Simulation summary

Within DFT-LDA, tetragonal Ga₂HfHg in #123 is found to have an E_f of -0.33 eV atom⁻¹.
Within r²SCAN, orthorhombic AlNb₂Sn₃ in #43 is found to have an E_f of -0.06 eV atom⁻¹.